First-principles data

- niobium-doped MoSe₂ with a dopant concentration of 10^20 cm⁻³, grown at 900 °C and anion share 0.7: VASP (PBEsol with hybrid band edges) (remark: an upper limit) log10 of the number of compensating elementary charges per cm³ 12
- tantalum-doped MoS₂ with a dopant concentration of 10^18.3 cm⁻³, grown at 480 °C and anion share 0: VASP (PBEsol with hybrid band edges) (remark: an upper limit) log10 of the number of compensating elementary charges per cm³ 12
- (Ga, Sn)-codoped Ge (N_Ga = 10^19.5 cm⁻³, N_Sn = 10^20 cm⁻³, T_growth = 900 °C): our DFT code (r2SCAN) (remark: an upper limit) log10 of the number of compensating elementary charges per cm³ 12
- CuGaS₂ grown at 600 °C with copper share 0.8 and anion share 1, incorporating 40% CuAlS₂ and 10^17.2 zinc dopant atoms per cm³: VASP (PBEsol with hybrid band edges) log10 of the number of compensating elementary charges per cm³ 18.27, supersaturation of the dopant -0.746 eV
- 10^20.55 cm⁻³ B-doped germanium grown at a temperature of 900 °C: VASP (PBEsol) (remark: an upper limit) log10 of the number of compensating elementary charges per cm³ 12
- AlSb with 50% GaSb, doped with 10^17.6 cm⁻³ Zn, grown at 500 °C with anion share 0.55: our DFT code (r2SCAN) (remark: an upper limit) log10 of the number of compensating elementary charges per cm³ 12
- (Mg, In)-codoped CuGaO₂ (10^20.5 and 10^20.5 cm⁻³, respectively) grown with copper share 1 and anion share 0.55 at 1100 °C: our DFT code (r2SCAN) log10 of the number of compensating elementary charges per cm³ 15.57
- B-doped diamond (C) with N_B = 10^19 cm⁻³ and T_growth = 900 °C: our DFT code (r2SCAN) (remark: an upper limit) log10 of the number of compensating elementary charges per cm³ 12
- 10^18.7 cm⁻³ Ga-doped silicon grown at a temperature of 900 °C: VASP (PBEsol) (remark: an upper limit) log10 of the number of compensating elementary charges per cm³ 12
- 4H-SiC sample with 10^17 aluminum impurity atoms per cubic centimeter, grown at an anion share of 1 and a temperature of 1500 °C: HSE06 defect energies in mass action (remark: an upper limit) log10 of the number of compensating elementary charges per cm³ 12
- cadmium-doped GaAs with a dopant concentration of 10^19.18 cm⁻³, annealed at 450 °C after growth at 550 °C, an anion share of 0.5 and a hydrogen partial pressure of 10^−1 bar: VASP (PBEsol) (remark: an upper limit) log10 of the number of compensating elementary charges per cm³ 12
- GaSb with 40% AlSb, doped with 10^18.2 cm⁻³ Be, grown at 400 °C with anion share 0.6 and 10^−3 bar of hydrogen, annealed at 350 °C: our DFT code (r2SCAN) (remark: an upper limit) log10 of the number of compensating elementary charges per cm³ 12